DFT results

Compound; Symmetry; Method; Remark; E_f [eV/atom]
W5MgSe8; F-43m, no. 216; PET-OMat-S (machine-learned potential); -; 0.0
As4TeO7; P-1, no. 2; r2SCAN+D3(BJ); -; -1.0
KFr3Br4; Cmmm, no. 65; PET-MAD-S 1.6 (machine-learned potential); doubtful: it relaxed to a cell whose proportions differ from the given one's by over 8%; -2.0
C26H26Br2N2Se3; P-1, no. 2; rVV10; -; 0.0